Calculated properties

Compound  Case  Theory  Remark  ¹⁷O quadrupole coupling constant (C_Q) [MHz]  Quadrupolar asymmetry parameter ηQ
InGaZnO4 (amorphous, low density, 5.53 g/cm³)  O atom (neighbours Ga at 1.78 Å (which has 4 O), In at 1.98 Å (4 O); 3.89 Å from the defect) at an O vacancy (charge +2; the missing O was bonded to 3 In and 1 Zn; nearest metals In at 2.2 Å, In at 2.4 Å, In at 2.8 Å, In at 3.3 Å and Zn at 3.5 Å)  HSE06 on r2SCAN geometries  such values missed their lab check; a learned potential made the glass; includes a lasting rearrangement of the glass  -5.97  0.75